Calculated properties

GGA-PBEsol run on IrCoSi₂(001) surface (space group #4), 4.6 Å thick film finished: surface energy per unit area = 1.79 J m⁻²
PET-OMat-S (machine-learned potential) run on AgAl(001) surface (space group #141), 10.5 Å thick film finished: surface energy per unit area = 0.92 J m⁻²
MACE-MPA-0 (machine-learned potential) run on wurtzite CdS(112̄0) surface, 8.3 Å thick film finished: surface energy per unit area = 0.28 J m⁻²
GGA-PBEsol run on Hf₂PtNiSn₂(112̄0) surface (space group #160), 8.7 Å thick film finished: surface energy per unit area = 2.04 J m⁻²
GGA-PBEsol run on Mg₃Se₂S(010) surface (space group #36), 10.8 Å thick film finished: surface energy per unit area = 0.50 J m⁻²
GGA-PBEsol run on Cs₂Te(001) surface (space group #62), 11.4 Å thick film finished: surface energy per unit area = 0.17 J m⁻²
LDA run on ordered Hf₀.₅Zr₀.₅O₂(010) surface (space group #7), 5.0 Å thick film finished: surface energy per unit area = 1.98 J m⁻²
r²SCAN run on α-Bi₂Pd(001) surface (space group #12), 5.6 Å thick film (remark: doubtful: it includes the strain energy of another functional's geometry) finished: surface energy per unit area = 0.43 J m⁻²